We ran PBEsol+DMFT on ZrFeCoGa [F-43m] and found that its largest lasting moment of a d shell in the paramagnet is 0.218 μB, its largest instantaneous moment of a d shell is 1.699 μB and its mass enhancement of the quasiparticles is 1.484.
When trigonal Ti₂SnSe₆ [#162] (pressure: 1 GPa) is calculated with PBEsol+DMFT, the largest lasting moment of a d shell in the paramagnet is 0.054 μB, the largest instantaneous moment of a d shell is 1.450 μB and the mass enhancement of the quasiparticles is 1.064.
We ran PBEsol+DMFT on tetragonal CrCo₂PdN [#123] and found that its largest lasting moment of a d shell in the paramagnet is 3.072 μB and its largest instantaneous moment of a d shell is 3.426 μB.
When monoclinic Ru₂CuAl₆ [#15] is calculated with PBEsol+DMFT, the largest lasting moment of a d shell in the paramagnet is 0.067 μB, the largest instantaneous moment of a d shell is 1.347 μB and the mass enhancement of the quasiparticles is 1.066.
When monoclinic MnIrZn₄ [#12] (+1% strain applied along the [100] axis) is calculated with PBEsol+DMFT, the largest lasting moment of a d shell in the paramagnet is 3.335 μB and the largest instantaneous moment of a d shell is 3.485 μB.
When Ni3In [Pm-3m] (+4.5% shear strain between [001] and [110]) is calculated with PBEsol+DMFT, the largest lasting moment of a d shell in the paramagnet is 0.197 μB, the largest instantaneous moment of a d shell is 1.000 μB and the mass enhancement of the quasiparticles is 1.888.
We ran PBEsol+DMFT on orthorhombic Ca₂MnO₃ [#71] (+1.2% strain applied along the [010] axis) and found that its largest lasting moment of a d shell in the paramagnet is 4.863 μB and its largest instantaneous moment of a d shell is 4.877 μB.
When tetragonal Ti₂VIr₂CoAl₂ [#82] is calculated with PBEsol+DMFT, the largest lasting moment of a d shell in the paramagnet is 2.243 μB and the largest instantaneous moment of a d shell is 2.707 μB.
When monoclinic VMoNbS₆ [#8] is calculated with PBEsol+DMFT, the largest lasting moment of a d shell in the paramagnet is 0.319 μB, the largest instantaneous moment of a d shell is 1.786 μB and the mass enhancement of the quasiparticles is 1.201.
We ran PBEsol+DMFT on rhombohedral AgPd₂Sn₄ [#166] and found that its largest lasting moment of a d shell in the paramagnet is 0.014 μB, its largest instantaneous moment of a d shell is 0.708 μB and its mass enhancement of the quasiparticles is 1.006.
When rhombohedral BaFeNiP₂O₈ [#146] is calculated with PBEsol+DMFT, the largest lasting moment of a d shell in the paramagnet is 3.838 μB and the largest instantaneous moment of a d shell is 3.858 μB.
We ran PBEsol+DMFT on cubic LuCu₆N₈ [#225] and found that its largest lasting moment of a d shell in the paramagnet is 0.026 μB, its largest instantaneous moment of a d shell is 0.655 μB and its mass enhancement of the quasiparticles is 1.013.
When Co5Si3 [Cmmm] (on the lattice of Co5Ge3) is calculated with PBEsol+DMFT, the largest lasting moment of a d shell in the paramagnet is 0.378 μB, the largest instantaneous moment of a d shell is 1.441 μB and the mass enhancement of the quasiparticles is 1.586.
When trigonal VWSiC₃ [#156] is calculated with PBEsol+DMFT, the largest lasting moment of a d shell in the paramagnet is 0.126 μB, the largest instantaneous moment of a d shell is 1.685 μB and the mass enhancement of the quasiparticles is 1.087.
When cubic PdCu₄Ag [#216] is calculated with PBEsol+DMFT, the largest lasting moment of a d shell in the paramagnet is 0.012 μB, the largest instantaneous moment of a d shell is 0.581 μB and the mass enhancement of the quasiparticles is 1.005.
We ran PBEsol+DMFT on tetragonal NiSiP₂ [#115] (biaxially strained by -1% in the (001) plane) and found that its largest lasting moment of a d shell in the paramagnet is 0.073 μB, its largest instantaneous moment of a d shell is 1.014 μB and its mass enhancement of the quasiparticles is 1.223.
We ran PBEsol+DMFT on Co2Ag2Cu [R3m] and found that its largest lasting moment of a d shell in the paramagnet is 1.409 μB, its largest instantaneous moment of a d shell is 1.786 μB and its mass enhancement of the quasiparticles is 4.517.
We ran PBEsol+DMFT on hexagonal Co₃N (biaxially strained by -0.8% in the (10-10) plane) and found that its largest lasting moment of a d shell in the paramagnet is 0.494 μB, its largest instantaneous moment of a d shell is 1.548 μB and its mass enhancement of the quasiparticles is 2.027.
When Gd3NiAl3Ge2 [P-62m] is calculated with PBEsol+DMFT, the largest lasting moment of a d shell in the paramagnet is 0.092 μB, the largest instantaneous moment of a d shell is 1.016 μB and the mass enhancement of the quasiparticles is 1.070.
When orthorhombic SrRhO₃ [#74] is calculated with PBEsol+DMFT, the largest lasting moment of a d shell in the paramagnet is 0.516 μB, the largest instantaneous moment of a d shell is 1.407 μB and the mass enhancement of the quasiparticles is 1.543.
When tetragonal Mn₂Ir₂Co₂GaSi [#115] (ε_biax = +1.5% in the (001) plane, all other strains zero) is calculated with PBEsol+DMFT, the largest lasting moment of a d shell in the paramagnet is 3.651 μB and the largest instantaneous moment of a d shell is 3.797 μB.
We ran PBEsol+DMFT on hexagonal RhAl₃ [#194] and found that its largest lasting moment of a d shell in the paramagnet is 0.000 μB, its largest instantaneous moment of a d shell is 1.107 μB and its mass enhancement of the quasiparticles is 1.016.
We ran PBEsol+DMFT on hexagonal MoTe₂ ([1-100]–[0001] shear strain: +6.75%) and found that its largest lasting moment of a d shell in the paramagnet is 0.033 μB and its largest instantaneous moment of a d shell is 1.786 μB.
When Ni2AuAl5 [P2] is calculated with PBEsol+DMFT, the largest lasting moment of a d shell in the paramagnet is 0.042 μB, the largest instantaneous moment of a d shell is 0.964 μB and the mass enhancement of the quasiparticles is 1.102.
When tetragonal Fe₄Pt₆CoNi [#123] (pressure: 8 GPa) is calculated with PBEsol+DMFT, the largest lasting moment of a d shell in the paramagnet is 2.425 μB and the largest instantaneous moment of a d shell is 2.722 μB.
We ran PBEsol+DMFT on rhombohedral Ta₂W₃Mo₂ [#166] (biaxially strained by -2% in the (0001) plane) and found that its largest lasting moment of a d shell in the paramagnet is 0.000 μB, its largest instantaneous moment of a d shell is 1.707 μB and its mass enhancement of the quasiparticles is 1.019.
We ran PBEsol+DMFT on orthorhombic TaMnNi₅Rh [#47] (+1.6% strain along the [010] axis, no transverse cell relaxation) and found that its largest lasting moment of a d shell in the paramagnet is 3.697 μB and its largest instantaneous moment of a d shell is 3.829 μB.
We ran PBEsol+DMFT on tetragonal ErTiSi [#129] and found that its largest lasting moment of a d shell in the paramagnet is 0.290 μB, its largest instantaneous moment of a d shell is 1.653 μB and its mass enhancement of the quasiparticles is 1.202.
We ran PBEsol+DMFT on orthorhombic Mn₂CoSi₃ [#65] (+4.5% strain applied along the [100] axis) and found that its largest lasting moment of a d shell in the paramagnet is 1.546 μB and its largest instantaneous moment of a d shell is 2.343 μB.
When Ca2ScFe3O8 [Cm] (on the lattice of Ca2ScIn3O8) is calculated with PBEsol+DMFT, the largest lasting moment of a d shell in the paramagnet is 4.766 μB and the largest instantaneous moment of a d shell is 4.788 μB.
We ran PBEsol+DMFT on RbMnSe2 [I-4m2] and found that its largest lasting moment of a d shell in the paramagnet is 3.745 μB and its largest instantaneous moment of a d shell is 3.918 μB.
We ran PBEsol+DMFT on Zr8OsRu [P-1] and found that its largest lasting moment of a d shell in the paramagnet is 0.075 μB, its largest instantaneous moment of a d shell is 1.485 μB and its mass enhancement of the quasiparticles is 1.011.